{"compound": "Mg2ScPd2", "space_group": "C2/m, monoclinic", "method": "DFT (PBEsol)", "lowest Γ-point phonon frequency excluding acoustic modes (imaginary reported as negative) [cm-1]": 84.61, "electron-phonon interaction constant lambda": 0.221, "conduction-electron mean free path at room temperature [nm]": 10.14}
{"compound": "Zr2CoNi", "space_group": "P21/m", "system": "+0.5% biaxial strain in the (001) plane", "method": "DFT (PBEsol)", "lowest Γ-point phonon frequency excluding acoustic modes (imaginary reported as negative) [cm-1]": 91.54}